cubic Cr(110)/hexagonal AuSn(10-11) junction by r2SCAN+rVV10 → work of separation 2.87 J/m2, shortest distance across the interface 2.66 Å, ΔΦ (film relative to the substrate) 0.539 eV
tetragonal CoSn2(100)/hexagonal ZnO(10-10) junction by r2SCAN+rVV10 (remark: this method failed a lab check: work of separation) → work of separation 0.957 J/m2
cubic CdS(110)/tetragonal CuGaSe2(101) stack by r2SCAN+rVV10 with HSE06 band edges → VBO (film − the substrate) -0.816 eV, CBO (film − the substrate) -0.0697 eV [observed: the interface of CdS with CuGaSe2: valence band offset 0.9 eV (in size, core-level XPS)]
cubic TiN(100)/tetragonal BaO2(001) junction by r2SCAN+rVV10 (remark: this method failed a lab check: work of separation) → work of separation 1.21 J/m2